Computed values

Task: estimate the HSE06 result for HgIn₃Ge₃SbO₁₄ (R-3m).
Answer: calculated energy band gap 2.1 eV

Task: estimate the r2SCAN+rVV10 result for LiGdHg₁₆Be₂Se₂₀ (P-4).
Answer: atomic volume 27 Å³ per atom

Task: estimate the r2SCAN result for HgCdSi₂As₄ (I-4).
Answer: hydrogenic donor binding energy 2.2 meV, donor Bohr radius 182.3 angstrom and static dielectric constant for point-charge screening 17.7

Q: What does r2SCAN give for the nickel niobium oxide NiNbO₄ (P-1)?
A: The modulus of elasticity in shear is 80 GPa and the E is 210 GPa.

Task: estimate the r2SCAN result for Nb₂MoBC₂ (Cmcm).
Answer: ρ 7.98 g/cm^3, energy relative to the most stable decomposition products -11 meV/atom, cohesive energy per atom 7.30 eV/atom and D(EF) 0.30 per eV per atom

Q: What does r2SCAN+rVV10 give for the (20-1) surface of Zn2Be8Se7S3 (P1)?
A: The surface formation energy is 0.6 J/m2.

Q: What does r2SCAN give for RbSiTe₂ (I-42m)?
A: The atomic volume is 48 Å³ per atom.

Q: What does r2SCAN give for intermetallic ThRu (Pm-3m)?
A: The atomic volume is 22 Å³ per atom.

Q: What does derived from HSE06, and from the study of self-trapping (r2SCAN, with the carrier's self-interaction removed), with any spin-orbit correction give for the thallium actinium oxide TlAc₃O₆ (R-3)?
A: The calculated bandgap with any SOC correction, minus the depth of the electron polaron level is 1.11 eV.

Q: What does r2SCAN+rVV10 give for the hafnium niobium selenide HfNb₃Se₂ (C2/m)?
A: The formation energy is -0.7 eV/atom.

Task: estimate the r2SCAN, against HSE06's band edges result for a P substitutional on S in zincblende ZnS.
Answer: acceptor ionization energy 1.13 eV, energy separation between the deepest defect level and the nearest band edge 1.13 eV and acceptor-related photoluminescence band maximum ħω_max 1.88 eV

Q: What does r2SCAN give for the Cs₄Li₄Cu₂Ga₂Se₅S₃ (001) surface (P1) (remark: may be polar)?
A: The surface formation energy is 0.9 J/m2.

Task: estimate the r2SCAN+rVV10 result for GdIn₁₆VAs₆Se₃₆ (P1).
Answer: modulus of elasticity in shear 12 GPa and E 32 GPa

Task: estimate the HSE06 result for Zn₈P₂SeS₃Br₂ (P1).
Answer: formation energy -0.8 eV/atom

Q: What does the study of doping limits (r2SCAN, against HSE06's band edges) give for the calcium bismuth oxide CaBi₂O₆ (P-31m)?
A: The p-type Fermi level limit above Ev is 2.11 eV and the n-type pinning energy below the CBM is -0.94 eV.

Task: estimate the r2SCAN+rVV10 result for Sc₂TeSe₂ (Fdd2).
Answer: formation energy -1.8 eV/atom

Task: estimate the r2SCAN result for intermetallic Li₈Sr (I4/mmm).
Answer: formation energy 0.0 eV/atom

Q: What does r2SCAN give for the scandium hafnium tungsten nitride Sc₁₂Hf₁₁WN₂₄ (P-3m1)?
A: The formation energy is -2.0 eV/atom.

Task: estimate the r2SCAN result for the zirconium aluminum silicide Zr₃Al₂Si (C2/c).
Answer: average energy of a set of vacancies 2.74 eV

Task: estimate the r2SCAN result for K4Cu2Te2S (Pbcn).
Answer: formation energy -0.9 eV/atom

Task: estimate the r2SCAN result for the sodium niobium oxide Na₅Nb₈O₁₆ (P-3m1).
Answer: ρ 5.18 g/cm^3, energy relative to the most stable decomposition products 92 meV/atom, cohesive energy per atom 6.03 eV/atom and D(EF) 0.22 per eV per atom

Q: What does r2SCAN+U give for the samarium lutetium manganese oxide Sm₂LuMnO₆ (P2₁/c) (element: O)?
A: The energy to create one oxygen vacancy on a crystal facet is 3.27 eV.

Task: estimate the HSE06 result for Zr2N2Te (Immm).
Answer: calculated energy band gap 1.1 eV

Task: estimate the r2SCAN+rVV10 result for CdIn10GeTe13Se5 (P1).
Answer: modulus of elasticity in shear 12 GPa and E 31 GPa